crystal & symmetry & system & functional & remark & result & experiment \\
\hline
Au2BrI & No. 38 & bromine-site selenium, 1 of 8 replaced & vdW-DF-C09 & doubtful: it includes the strain energy of another functional's geometry & energy of substitution 1.2 eV & - \\
MgZnTe2 & Cm & - & PET-OMat-S+D3(BJ) (machine-learned potential) & - & average volume per atom 31 A^3/atom & - \\
WMoGe2Si2 & No. 38 & - & PET-MAD-S 1.6 (machine-learned potential) & - & average volume per atom 14 A^3/atom & - \\
BaSrF4 & R-3m & (11-20) surface, 4.3 Å film & DFT (PBE) & - & EA 1.2 eV & - \\
(11-20) zinc monoxide surface & - & film thickness 8.2 Å & DFT (LDA) & - & ionisation energy 6.5 eV & ZnO (P63mc): ionisation energy 8 eV (approximate) \\
(110) RuZnB4 surface & No. 25 & film thickness 7.3 Å & PET-OMat-S (machine-learned potential) & - & surface formation energy 0.6 J/m² & - \\
YScInN3 & P3m1 & Pb substituting for Y, 1 in 4 & DFT (r2SCAN) & - & calculated widest gap in the density of states around EF 0.340 eV; calculated highest occupied to lowest unoccupied eigenvalue gap 0.000 eV & - \\
(100) KCdSb surface & No. 129 & film thickness 9.6 Å & RPBE & - & ionisation energy 2.9 eV & - \\